{"formula": "(001)-oriented monoclinic Ga2Al2GeO8 surface", "sg": "C2/m", "case": "slab thickness = 15.2 Å", "xc": "SevenNet-l3i5 (machine-learned potential)", "surface energy per unit area [J/m^2]": 1.21}
{"formula": "(110)-oriented tetragonal Zr2CN surface", "sg": "P4/mmm", "case": "slab thickness = 11.5 Å", "xc": "PET-MAD-S 1.6 (machine-learned potential)", "surface energy per unit area [J/m^2]": 1.61}